DFT results

C1 Ga1 La1 Sc1 Y1 (space group Pmmm), 3/3 SL
functional: GGA-PBEsol
average distance d<sub>avg</sub> from La to the 2 nearest atoms: 2.559 Å